Formula & Space group & System & Functional & Result & observed \\
\hline
SrCaHgSn & I-4m2 & - & PBEsol & highest zone-center phonon frequency of the computed cell 165.2 cm-1; energy of mixing ΔE$_{mix}$ (reference states: Sr$_{2}$HgSn and Ca$_{2}$HgSn, both in space group Fm-3m) 8.361 meV per atom & - \\
WMoSeTe$_{3}$ & P3m1 & Bi incorporated on the Se sublattice (Bi$_\text{Se}$), 1 in 4 & rev-vdW-DF2 & a 3.505 Å; length of lattice vector c 13.76 Å; avg. dopant–NN distance (3 neighbors) 2.827 Å; lattice volume change on a per-atom basis 1.268 % & - \\
SnGeSi$_{4}$ & Imm2 & (100) facet, 8.1 Å film, hydrogen-capped & MS2 & CBM depth below vacuum 3.5 eV & - \\
wurtzite AlN & P63mc & (11-20) surface, 9.4 Å film & AM05 & calculated minimum direct band gap 3.142 eV & bulk AlN (2H, P63mc): band gap = 6.2 eV (300 K) \\